Relaxed structures from a DFT study of the reaction SiH2CH3* → SiH2* + CH3* (decomposition of an adsorbed fragment; the group's CH3 moves to a surface Si atom that is two bonds from its site, and its Si atom bonds to a surface Si atom that is bonded to its site) at two neighbouring rebonded atoms at a step's foot (Si-SiH2CH3 and Si-H) on otherwise clean Si(001)-2×1 with rebonded SB steps

They can include metastable forms and reference structures, such as a clean host or a free molecule. Learned potentials proposed many of the starting structures, and made any amorphous part.

A slab (CH70Si205), relaxed in r2SCAN+rVV10 with the first 128 atoms held:
276
Lattice="15.3748 0 0 0 30.7495 0 0 0 25" pbc="T T F"
H 1.922 0.789 6
H 5.766 0.789 6
H 9.609 0.789 6
H 13.453 0.789 6
H 1.922 3.055 6
H 5.766 3.055 6
H 9.609 3.055 6
H 13.453 3.055 6
H 1.922 4.633 6
H 5.766 4.633 6
H 9.609 4.633 6
H 13.453 4.633 6
H 1.922 6.899 6
H 5.766 6.899 6
H 9.609 6.899 6
H 13.453 6.899 6
H 1.922 8.476 6
H 5.766 8.476 6
H 9.609 8.476 6
H 13.453 8.476 6
H 1.922 10.742 6
H 5.766 10.742 6
H 9.609 10.742 6
H 13.453 10.742 6
H 1.922 12.32 6
H 5.766 12.32 6
H 9.609 12.32 6
H 13.453 12.32 6
H 1.922 14.586 6
H 5.766 14.586 6
H 9.609 14.586 6
H 13.453 14.586 6
H 1.922 16.164 6
H 5.766 16.164 6
H 9.609 16.164 6
H 13.453 16.164 6
H 1.922 18.43 6
H 5.766 18.43 6
H 9.609 18.43 6
H 13.453 18.43 6
H 1.922 20.007 6
H 5.766 20.007 6
H 9.609 20.007 6
H 13.453 20.007 6
H 1.922 22.273 6
H 5.766 22.273 6
H 9.609 22.273 6
H 13.453 22.273 6
H 1.922 23.851 6
H 5.766 23.851 6
H 9.609 23.851 6
H 13.453 23.851 6
H 1.922 26.117 6
H 5.766 26.117 6
H 9.609 26.117 6
H 13.453 26.117 6
H 1.922 27.695 6
H 5.766 27.695 6
H 9.609 27.695 6
H 13.453 27.695 6
H 1.922 29.961 6
H 5.766 29.961 6
H 9.609 29.961 6
H 13.453 29.961 6
Si 1.922 1.922 6.968
Si 5.766 1.922 6.968
Si 9.609 1.922 6.968
Si 13.453 1.922 6.968
Si 1.922 5.766 6.968
Si 5.766 5.766 6.968
Si 9.609 5.766 6.968
Si 13.453 5.766 6.968
Si 1.922 9.609 6.968
Si 5.766 9.609 6.968
Si 9.609 9.609 6.968
Si 13.453 9.609 6.968
Si 1.922 13.453 6.968
Si 5.766 13.453 6.968
Si 9.609 13.453 6.968
Si 13.453 13.453 6.968
Si 1.922 17.297 6.968
Si 5.766 17.297 6.968
Si 9.609 17.297 6.968
Si 13.453 17.297 6.968
Si 1.922 21.14 6.968
Si 5.766 21.14 6.968
Si 9.609 21.14 6.968
Si 13.453 21.14 6.968
Si 1.922 24.984 6.968
Si 5.766 24.984 6.968
Si 9.609 24.984 6.968
Si 13.453 24.984 6.968
Si 1.922 28.828 6.968
Si 5.766 28.828 6.968
Si 9.609 28.828 6.968
Si 13.453 28.828 6.968
Si 0 1.922 8.327
Si 3.844 1.922 8.327
Si 7.687 1.922 8.327
Si 11.531 1.922 8.327
Si 0 5.766 8.327
Si 3.844 5.766 8.327
Si 7.687 5.766 8.327
Si 11.531 5.766 8.327
Si 0 9.609 8.327
Si 3.844 9.609 8.327
Si 7.687 9.609 8.327
Si 11.531 9.609 8.327
Si 0 13.453 8.327
Si 3.844 13.453 8.327
Si 7.687 13.453 8.327
Si 11.531 13.453 8.327
Si 0 17.297 8.327
Si 3.844 17.297 8.327
Si 7.687 17.297 8.327
Si 11.531 17.297 8.327
Si 0 21.14 8.327
Si 3.844 21.14 8.327
Si 7.687 21.14 8.327
Si 11.531 21.14 8.327
Si 0 24.984 8.327
Si 3.844 24.984 8.327
Si 7.687 24.984 8.327
Si 11.531 24.984 8.327
Si 0 28.828 8.327
Si 3.844 28.828 8.327
Si 7.687 28.828 8.327
Si 11.531 28.828 8.327
Si 3.846 3.833 9.615
Si 11.531 3.834 9.616
Si 0.002 3.853 9.616
Si 7.689 3.854 9.616
Si 3.865 11.521 9.619
Si 7.679 11.526 9.615
Si 11.56 11.523 9.605
Si 15.367 11.521 9.618
Si 3.829 26.907 9.618
Si 7.638 26.922 9.619
Si 11.516 26.907 9.618
Si 15.325 26.922 9.618
Si 3.861 15.377 9.675
Si 7.663 15.376 9.673
Si 11.547 15.376 9.677
Si 15.353 15.375 9.677
Si 3.874 19.217 9.714
Si 7.656 19.219 9.716
Si 11.558 19.218 9.712
Si 15.345 19.22 9.716
Si 3.883 23.063 9.668
Si 7.683 23.06 9.674
Si 11.571 23.063 9.669
Si 15.37 23.061 9.675
Si 0.002 7.712 9.786
Si 3.845 7.705 9.801
Si 7.685 7.711 9.784
Si 11.527 7.704 9.799
Si 0.003 30.735 9.792
Si 3.846 30.723 9.782
Si 7.69 30.736 9.792
Si 11.532 30.723 9.783
Si 1.924 3.836 10.938
Si 5.767 3.842 10.94
Si 9.61 3.84 10.941
Si 13.454 3.84 10.939
Si 1.928 11.469 10.887
Si 9.628 11.462 10.856
Si 13.46 11.558 10.95
Si 1.886 26.938 10.885
Si 9.573 26.937 10.887
Si 5.771 11.559 10.955
Si 1.92 15.347 10.972
Si 9.601 15.35 10.97
Si 1.923 19.216 11.016
Si 9.61 19.214 11.016
Si 1.945 23.075 10.961
Si 9.634 23.074 10.961
Si 5.725 26.866 10.972
Si 13.413 26.865 10.971
Si 5.762 15.412 11.081
Si 13.449 15.408 11.084
Si 5.785 23.027 11.078
Si 13.473 23.028 11.079
Si 1.916 7.725 11.238
Si 9.596 7.729 11.235
Si 13.459 7.742 11.231
Si 5.774 7.753 11.239
Si 5.763 19.221 11.188
Si 13.448 19.227 11.182
Si 1.932 30.695 11.225
Si 5.763 30.684 11.225
Si 9.618 30.697 11.227
Si 13.45 30.683 11.224
Si 1.926 13.366 12.193
Si 9.61 13.355 12.171
Si 1.916 25.044 12.205
Si 9.601 25.041 12.206
Si 5.779 13.444 12.344
Si 13.441 13.437 12.349
Si 1.925 17.256 12.316
Si 9.602 17.258 12.323
Si 1.941 21.171 12.311
Si 9.626 21.169 12.311
Si 5.789 24.983 12.357
Si 13.477 24.984 12.36
Si 2.033 2.001 12.456
Si 5.665 1.998 12.452
Si 9.718 2.004 12.457
Si 13.349 1.996 12.452
Si 1.815 5.665 12.461
Si 5.872 5.682 12.46
Si 9.5 5.672 12.463
Si 13.559 5.677 12.459
Si 1.922 9.789 12.538
Si 5.784 9.836 12.538
Si 9.583 9.81 12.501
Si 13.458 9.825 12.523
Si 1.841 28.638 12.536
Si 9.525 28.639 12.538
Si 5.777 17.26 12.568
Si 13.456 17.266 12.556
Si 5.753 21.186 12.561
Si 13.442 21.187 12.564
Si 5.869 28.625 12.555
Si 13.556 28.624 12.553
Si 0.002 2.886 13.19
Si 7.689 2.895 13.193
Si 3.847 4.777 13.191
Si 11.531 4.778 13.19
Si 3.848 27.731 13.343
Si 11.533 27.732 13.342
Si 3.807 13.05 13.569
Si 11.482 12.996 13.581
Si 0.043 13.057 13.568
Si 7.751 13.078 13.573
Si 3.801 25.282 13.575
Si 11.487 25.284 13.574
Si 0.038 25.492 13.613
Si 7.724 25.484 13.614
Si 11.505 10.515 13.703
Si 0.008 10.587 13.69
Si 3.841 10.577 13.69
Si 7.703 10.586 13.756
Si 7.797 17.112 13.843
Si 0.105 17.168 13.818
Si 3.747 17.164 13.813
Si 11.434 17.184 13.815
Si 0.106 21.298 13.793
Si 7.79 21.275 13.791
Si 3.736 21.387 13.834
Si 11.422 21.395 13.835
Si 3.851 2.548 13.903
Si 11.536 2.549 13.903
Si -0.001 5.112 13.906
Si 7.685 5.122 13.911
Si 0.029 27.986 13.984
Si 7.715 27.984 13.989
Si 0.964 23.482 14.417
Si 8.636 23.467 14.42
Si 10.587 15.015 14.477
Si 0.785 15.03 14.69
Si 3.067 15.026 14.699
Si 3.069 19.269 14.713
Si 10.712 19.281 14.679
Si 0.812 19.242 14.763
Si 8.458 19.213 14.786
Si 8.357 15.01 14.921
H 11.506 10.031 15.115
Si 3.189 23.439 15.058
Si 10.864 23.442 15.051
H 8.253 8.466 16.032
Si 7.745 9.866 15.987
H 6.343 9.859 16.49
H 9.83 11.038 16.662
C 8.803 11.006 17.029
H 8.406 12.023 17.006
H 8.824 10.671 18.068

A slab (CH70Si205), relaxed in r2SCAN+rVV10 with the first 128 atoms held:
276
Lattice="15.3748 0 0 0 30.7495 0 0 0 25" pbc="T T F"
H 1.922 0.789 6
H 5.766 0.789 6
H 9.609 0.789 6
H 13.453 0.789 6
H 1.922 3.055 6
H 5.766 3.055 6
H 9.609 3.055 6
H 13.453 3.055 6
H 1.922 4.633 6
H 5.766 4.633 6
H 9.609 4.633 6
H 13.453 4.633 6
H 1.922 6.899 6
H 5.766 6.899 6
H 9.609 6.899 6
H 13.453 6.899 6
H 1.922 8.476 6
H 5.766 8.476 6
H 9.609 8.476 6
H 13.453 8.476 6
H 1.922 10.742 6
H 5.766 10.742 6
H 9.609 10.742 6
H 13.453 10.742 6
H 1.922 12.32 6
H 5.766 12.32 6
H 9.609 12.32 6
H 13.453 12.32 6
H 1.922 14.586 6
H 5.766 14.586 6
H 9.609 14.586 6
H 13.453 14.586 6
H 1.922 16.164 6
H 5.766 16.164 6
H 9.609 16.164 6
H 13.453 16.164 6
H 1.922 18.43 6
H 5.766 18.43 6
H 9.609 18.43 6
H 13.453 18.43 6
H 1.922 20.007 6
H 5.766 20.007 6
H 9.609 20.007 6
H 13.453 20.007 6
H 1.922 22.273 6
H 5.766 22.273 6
H 9.609 22.273 6
H 13.453 22.273 6
H 1.922 23.851 6
H 5.766 23.851 6
H 9.609 23.851 6
H 13.453 23.851 6
H 1.922 26.117 6
H 5.766 26.117 6
H 9.609 26.117 6
H 13.453 26.117 6
H 1.922 27.695 6
H 5.766 27.695 6
H 9.609 27.695 6
H 13.453 27.695 6
H 1.922 29.961 6
H 5.766 29.961 6
H 9.609 29.961 6
H 13.453 29.961 6
Si 1.922 1.922 6.968
Si 5.766 1.922 6.968
Si 9.609 1.922 6.968
Si 13.453 1.922 6.968
Si 1.922 5.766 6.968
Si 5.766 5.766 6.968
Si 9.609 5.766 6.968
Si 13.453 5.766 6.968
Si 1.922 9.609 6.968
Si 5.766 9.609 6.968
Si 9.609 9.609 6.968
Si 13.453 9.609 6.968
Si 1.922 13.453 6.968
Si 5.766 13.453 6.968
Si 9.609 13.453 6.968
Si 13.453 13.453 6.968
Si 1.922 17.297 6.968
Si 5.766 17.297 6.968
Si 9.609 17.297 6.968
Si 13.453 17.297 6.968
Si 1.922 21.14 6.968
Si 5.766 21.14 6.968
Si 9.609 21.14 6.968
Si 13.453 21.14 6.968
Si 1.922 24.984 6.968
Si 5.766 24.984 6.968
Si 9.609 24.984 6.968
Si 13.453 24.984 6.968
Si 1.922 28.828 6.968
Si 5.766 28.828 6.968
Si 9.609 28.828 6.968
Si 13.453 28.828 6.968
Si 0 1.922 8.327
Si 3.844 1.922 8.327
Si 7.687 1.922 8.327
Si 11.531 1.922 8.327
Si 0 5.766 8.327
Si 3.844 5.766 8.327
Si 7.687 5.766 8.327
Si 11.531 5.766 8.327
Si 0 9.609 8.327
Si 3.844 9.609 8.327
Si 7.687 9.609 8.327
Si 11.531 9.609 8.327
Si 0 13.453 8.327
Si 3.844 13.453 8.327
Si 7.687 13.453 8.327
Si 11.531 13.453 8.327
Si 0 17.297 8.327
Si 3.844 17.297 8.327
Si 7.687 17.297 8.327
Si 11.531 17.297 8.327
Si 0 21.14 8.327
Si 3.844 21.14 8.327
Si 7.687 21.14 8.327
Si 11.531 21.14 8.327
Si 0 24.984 8.327
Si 3.844 24.984 8.327
Si 7.687 24.984 8.327
Si 11.531 24.984 8.327
Si 0 28.828 8.327
Si 3.844 28.828 8.327
Si 7.687 28.828 8.327
Si 11.531 28.828 8.327
Si 3.844 3.834 9.616
Si 11.531 3.834 9.616
Si 0 3.854 9.615
Si 7.689 3.854 9.615
Si 3.84 11.529 9.624
Si 7.685 11.525 9.615
Si 11.564 11.523 9.604
Si 15.355 11.515 9.62
Si 3.829 26.907 9.617
Si 7.638 26.922 9.618
Si 11.516 26.907 9.618
Si 15.326 26.923 9.619
Si 3.869 15.376 9.67
Si 7.669 15.376 9.671
Si 11.552 15.372 9.678
Si 15.356 15.372 9.68
Si 3.878 19.216 9.715
Si 7.654 19.218 9.718
Si 11.558 19.218 9.709
Si 15.345 19.22 9.714
Si 3.88 23.063 9.671
Si 7.683 23.06 9.676
Si 11.57 23.064 9.669
Si 15.369 23.061 9.674
Si 3.838 7.706 9.797
Si 7.688 7.709 9.779
Si 11.53 7.705 9.798
Si 15.371 7.711 9.785
Si 0.003 30.737 9.793
Si 3.846 30.724 9.783
Si 7.69 30.737 9.792
Si 11.533 30.724 9.783
Si 1.921 3.844 10.938
Si 5.767 3.844 10.939
Si 9.61 3.841 10.94
Si 13.453 3.844 10.94
Si 1.907 11.496 10.916
Si 9.634 11.459 10.859
Si 5.76 11.579 10.941
Si 1.888 26.946 10.886
Si 9.573 26.94 10.887
Si 13.454 11.546 10.953
Si 9.605 15.347 10.97
Si 1.932 15.355 10.968
Si 1.926 19.218 11.011
Si 9.61 19.213 11.012
Si 1.94 23.08 10.965
Si 9.635 23.076 10.963
Si 5.726 26.866 10.969
Si 13.413 26.867 10.971
Si 5.769 15.421 11.074
Si 13.454 15.386 11.089
Si 5.784 23.026 11.078
Si 13.473 23.03 11.079
Si 1.914 7.737 11.236
Si 5.771 7.743 11.222
Si 9.595 7.729 11.231
Si 13.457 7.76 11.233
Si 5.764 19.212 11.198
Si 13.448 19.223 11.178
Si 1.932 30.703 11.228
Si 5.763 30.687 11.226
Si 9.618 30.701 11.227
Si 13.45 30.688 11.226
Si 1.91 13.397 12.229
Si 9.615 13.354 12.172
Si 9.606 25.044 12.205
Si 1.915 25.05 12.203
Si 5.787 13.456 12.337
Si 1.938 17.267 12.313
Si 9.599 17.262 12.323
Si 1.941 21.168 12.315
Si 9.628 21.163 12.313
Si 13.463 13.416 12.362
Si 5.793 24.984 12.356
Si 13.481 24.987 12.36
Si 2.028 2.011 12.456
Si 5.665 2.002 12.454
Si 9.718 2.007 12.458
Si 13.35 2.002 12.455
Si 1.809 5.677 12.459
Si 5.873 5.683 12.459
Si 9.498 5.674 12.46
Si 13.557 5.689 12.452
Si 5.798 9.826 12.514
Si 9.584 9.805 12.503
Si 13.515 9.832 12.532
Si 13.454 17.255 12.539
Si 1.843 28.645 12.537
Si 9.527 28.643 12.535
Si 1.813 9.783 12.579
Si 5.767 17.247 12.582
Si 5.754 21.184 12.56
Si 13.442 21.185 12.559
Si 5.87 28.625 12.551
Si 13.557 28.628 12.552
Si -0.001 2.902 13.192
Si 7.689 2.9 13.193
Si 3.842 4.791 13.188
Si 11.532 4.787 13.187
Si 3.849 27.733 13.345
Si 11.535 27.735 13.339
Si 3.804 10.71 13.401
Si 0.024 12.915 13.626
Si 11.495 12.966 13.583
Si 7.755 13.095 13.573
Si 3.813 13.156 13.578
Si 3.804 25.28 13.571
Si 11.491 25.288 13.574
Si 0.04 25.507 13.614
Si 7.726 25.494 13.614
Si 11.525 10.485 13.69
Si 7.699 10.607 13.748
Si 0.097 17.129 13.799
Si 3.736 17.087 13.835
Si 7.795 17.075 13.848
Si 11.437 17.162 13.804
Si 0.099 21.312 13.798
Si 3.737 21.346 13.837
Si 7.79 21.282 13.789
Si 11.427 21.401 13.839
Si 3.847 2.563 13.897
Si 11.535 2.559 13.902
Si 7.685 5.127 13.913
Si 15.367 5.13 13.906
Si 15.354 10.427 13.973
Si 0.029 27.997 13.985
Si 7.717 27.989 13.983
Si 0.945 14.933 14.403
Si 10.566 14.979 14.441
Si 0.966 23.496 14.409
Si 8.644 23.479 14.411
Si 0.914 19.221 14.563
Si 10.708 19.272 14.615
Si 8.479 19.196 14.7
Si 3.138 19.216 14.761
Si 3.177 15.014 15.015
Si 8.345 14.993 14.982
Si 3.189 23.422 15.027
H 11.512 10.016 15.108
Si 10.871 23.449 15.054
H 7.981 8.431 16.025
Si 7.629 9.877 15.973
H 6.217 10.019 16.428
H 9.806 10.806 16.721
C 8.769 10.899 17.048
H 8.493 11.955 17.002
H 8.71 10.576 18.089

A slab (CH70Si205), relaxed in r2SCAN+rVV10 with the first 128 atoms held:
276
Lattice="15.3748 0 0 0 30.7495 0 0 0 25" pbc="T T F"
H 1.922 0.789 6
H 5.766 0.789 6
H 9.609 0.789 6
H 13.453 0.789 6
H 1.922 3.055 6
H 5.766 3.055 6
H 9.609 3.055 6
H 13.453 3.055 6
H 1.922 4.633 6
H 5.766 4.633 6
H 9.609 4.633 6
H 13.453 4.633 6
H 1.922 6.899 6
H 5.766 6.899 6
H 9.609 6.899 6
H 13.453 6.899 6
H 1.922 8.476 6
H 5.766 8.476 6
H 9.609 8.476 6
H 13.453 8.476 6
H 1.922 10.742 6
H 5.766 10.742 6
H 9.609 10.742 6
H 13.453 10.742 6
H 1.922 12.32 6
H 5.766 12.32 6
H 9.609 12.32 6
H 13.453 12.32 6
H 1.922 14.586 6
H 5.766 14.586 6
H 9.609 14.586 6
H 13.453 14.586 6
H 1.922 16.164 6
H 5.766 16.164 6
H 9.609 16.164 6
H 13.453 16.164 6
H 1.922 18.43 6
H 5.766 18.43 6
H 9.609 18.43 6
H 13.453 18.43 6
H 1.922 20.007 6
H 5.766 20.007 6
H 9.609 20.007 6
H 13.453 20.007 6
H 1.922 22.273 6
H 5.766 22.273 6
H 9.609 22.273 6
H 13.453 22.273 6
H 1.922 23.851 6
H 5.766 23.851 6
H 9.609 23.851 6
H 13.453 23.851 6
H 1.922 26.117 6
H 5.766 26.117 6
H 9.609 26.117 6
H 13.453 26.117 6
H 1.922 27.695 6
H 5.766 27.695 6
H 9.609 27.695 6
H 13.453 27.695 6
H 1.922 29.961 6
H 5.766 29.961 6
H 9.609 29.961 6
H 13.453 29.961 6
Si 1.922 1.922 6.968
Si 5.766 1.922 6.968
Si 9.609 1.922 6.968
Si 13.453 1.922 6.968
Si 1.922 5.766 6.968
Si 5.766 5.766 6.968
Si 9.609 5.766 6.968
Si 13.453 5.766 6.968
Si 1.922 9.609 6.968
Si 5.766 9.609 6.968
Si 9.609 9.609 6.968
Si 13.453 9.609 6.968
Si 1.922 13.453 6.968
Si 5.766 13.453 6.968
Si 9.609 13.453 6.968
Si 13.453 13.453 6.968
Si 1.922 17.297 6.968
Si 5.766 17.297 6.968
Si 9.609 17.297 6.968
Si 13.453 17.297 6.968
Si 1.922 21.14 6.968
Si 5.766 21.14 6.968
Si 9.609 21.14 6.968
Si 13.453 21.14 6.968
Si 1.922 24.984 6.968
Si 5.766 24.984 6.968
Si 9.609 24.984 6.968
Si 13.453 24.984 6.968
Si 1.922 28.828 6.968
Si 5.766 28.828 6.968
Si 9.609 28.828 6.968
Si 13.453 28.828 6.968
Si 0 1.922 8.327
Si 3.844 1.922 8.327
Si 7.687 1.922 8.327
Si 11.531 1.922 8.327
Si 0 5.766 8.327
Si 3.844 5.766 8.327
Si 7.687 5.766 8.327
Si 11.531 5.766 8.327
Si 0 9.609 8.327
Si 3.844 9.609 8.327
Si 7.687 9.609 8.327
Si 11.531 9.609 8.327
Si 0 13.453 8.327
Si 3.844 13.453 8.327
Si 7.687 13.453 8.327
Si 11.531 13.453 8.327
Si 0 17.297 8.327
Si 3.844 17.297 8.327
Si 7.687 17.297 8.327
Si 11.531 17.297 8.327
Si 0 21.14 8.327
Si 3.844 21.14 8.327
Si 7.687 21.14 8.327
Si 11.531 21.14 8.327
Si 0 24.984 8.327
Si 3.844 24.984 8.327
Si 7.687 24.984 8.327
Si 11.531 24.984 8.327
Si 0 28.828 8.327
Si 3.844 28.828 8.327
Si 7.687 28.828 8.327
Si 11.531 28.828 8.327
Si 3.844 3.833 9.616
Si 11.531 3.833 9.617
Si 0.001 3.853 9.614
Si 7.688 3.854 9.615
Si 3.866 11.522 9.618
Si 7.679 11.527 9.615
Si 11.562 11.523 9.605
Si 15.367 11.522 9.618
Si 3.829 26.907 9.618
Si 7.638 26.922 9.618
Si 11.517 26.907 9.619
Si 15.327 26.922 9.618
Si 3.862 15.377 9.675
Si 7.663 15.376 9.673
Si 11.548 15.376 9.677
Si 15.353 15.375 9.677
Si 3.873 19.216 9.714
Si 7.656 19.219 9.716
Si 11.558 19.218 9.712
Si 15.343 19.22 9.715
Si 3.884 23.063 9.667
Si 7.683 23.06 9.675
Si 11.572 23.063 9.669
Si 15.369 23.06 9.674
Si 0.002 7.713 9.785
Si 3.845 7.706 9.8
Si 7.685 7.711 9.784
Si 11.528 7.705 9.798
Si 0.002 30.735 9.793
Si 3.845 30.723 9.784
Si 7.69 30.735 9.792
Si 11.533 30.723 9.784
Si 1.921 3.839 10.938
Si 5.767 3.843 10.941
Si 9.609 3.839 10.94
Si 13.455 3.84 10.939
Si 1.929 11.474 10.884
Si 9.629 11.463 10.855
Si 1.887 26.933 10.887
Si 9.573 26.935 10.886
Si 5.771 11.559 10.957
Si 13.461 11.557 10.953
Si 9.602 15.349 10.971
Si 1.92 15.353 10.971
Si 1.922 19.208 11.014
Si 9.61 19.213 11.015
Si 1.945 23.069 10.957
Si 9.634 23.071 10.961
Si 5.726 26.863 10.972
Si 13.415 26.861 10.97
Si 5.763 15.412 11.081
Si 13.449 15.407 11.085
Si 5.785 23.024 11.079
Si 13.473 23.023 11.08
Si 1.917 7.731 11.237
Si 9.596 7.729 11.234
Si 13.46 7.744 11.23
Si 5.774 7.754 11.24
Si 5.762 19.218 11.188
Si 13.446 19.223 11.182
Si 1.93 30.695 11.228
Si 5.763 30.684 11.226
Si 9.618 30.697 11.227
Si 13.45 30.683 11.227
Si 1.924 13.37 12.189
Si 9.61 13.355 12.172
Si 1.915 25.037 12.206
Si 9.601 25.039 12.206
Si 5.778 13.445 12.344
Si 1.923 17.255 12.324
Si 9.603 17.257 12.323
Si 1.94 21.167 12.305
Si 9.627 21.166 12.312
Si 13.444 13.437 12.35
Si 5.79 24.98 12.358
Si 13.476 24.98 12.358
Si 2.028 2.004 12.456
Si 5.664 1.999 12.454
Si 9.715 2.004 12.457
Si 13.352 1.997 12.454
Si 1.814 5.671 12.459
Si 5.874 5.684 12.46
Si 9.499 5.673 12.461
Si 13.561 5.679 12.457
Si 1.922 9.797 12.537
Si 5.781 9.838 12.541
Si 9.584 9.811 12.498
Si 13.462 9.824 12.527
Si 1.839 28.635 12.54
Si 9.525 28.637 12.538
Si 5.776 17.258 12.571
Si 13.458 17.263 12.56
Si 5.754 21.182 12.561
Si 13.442 21.181 12.565
Si 5.867 28.622 12.553
Si 13.556 28.62 12.553
Si 0 2.896 13.195
Si 7.688 2.896 13.195
Si 3.847 4.783 13.189
Si 11.532 4.783 13.186
Si 3.847 27.729 13.348
Si 11.533 27.728 13.34
Si 11.484 12.994 13.581
Si 0.048 13.059 13.568
Si 3.804 13.057 13.567
Si 7.75 13.076 13.573
Si 3.801 25.277 13.575
Si 11.487 25.28 13.574
Si 0.039 25.474 13.613
Si 7.724 25.482 13.616
Si 11.505 10.513 13.704
Si 0.011 10.587 13.697
Si 3.84 10.581 13.695
Si 7.703 10.583 13.755
Si 7.798 17.112 13.844
Si 0.105 17.166 13.83
Si 3.749 17.154 13.82
Si 11.435 17.181 13.814
Si 0.108 21.267 13.792
Si 7.791 21.272 13.791
Si 3.733 21.372 13.829
Si 11.424 21.395 13.835
Si 3.847 2.556 13.897
Si 11.535 2.555 13.897
Si 7.685 5.124 13.911
Si 15.373 5.125 13.91
Si 0.026 27.975 13.985
Si 7.715 27.982 13.987
Si 0.949 23.455 14.422
Si 8.64 23.465 14.419
Si 10.586 15.012 14.476
Si 0.768 15.029 14.732
Si 3.061 15.024 14.719
Si 3.045 19.256 14.707
Si 10.708 19.279 14.67
Si 0.779 19.227 14.839
Si 8.456 19.212 14.793
Si 8.355 15.009 14.922
Si 3.177 23.425 15.04
H 11.501 10.032 15.117
Si 10.869 23.44 15.056
H 8.385 8.485 16.009
Si 7.786 9.848 15.98
H 6.392 9.748 16.495
H 9.792 11.163 16.631
C 8.78 11.046 17.022
H 8.306 12.03 17.025
H 8.85 10.695 18.053
